First-principles data

r²SCAN predicts that Ag<sub>2</sub>Pd (C2/m) has a bulk modulus of 127 GPa.

r²SCAN predicts that Rb2LiAlF6 (R-3m, no. 166) has a hole mass (in the ab plane) of 12 m_e and a hole mass (along c) of 46 m_e.

r²SCAN gives AlCaCuZn (R3m) a reflectance (450 nm) of 48 %, a reflectance (550 nm) of 48 %, a reflectance (633 nm) of 62 % and a reflectance (650 nm) of 64 %.

r2SCAN shifted to the HSE06 gap gives M'-YTaO4 (P2/c) a refractive index at long wavelengths of 2.03, an electronic permittivity of 4.13, a refractive index at 589 nm of 2.07, a birefringence at long wavelengths of 0.109, a birefringence at 589 nm of 0.118 and a Abbe number of 43.

r²SCAN predicts that AlY<sub>5</sub>Zn<sub>2</sub> (I4/mcm) has a magnetic moment of 0.11 μB per atom.

r²SCAN gives Ba<sub>3</sub>Ni<sub>3</sub>Zn (Cmcm) a calculated band gap of 0.00 eV.

r²SCAN gives BaPtZn<sub>4</sub> (Pmma) a width of hyperbolic range of 0.00 eV and a mean interband ε2 from 800 to 2500 nm of 39.

r2SCAN+rVV10 predicts that Cu<sub>2</sub>GeTe<sub>2</sub> (C2/c) has a colour CIELAB (L*) of 77, a colour CIELAB (a*) of 1, a colour CIELAB (b*) of 3 and a colour CIELAB (C*) of 4.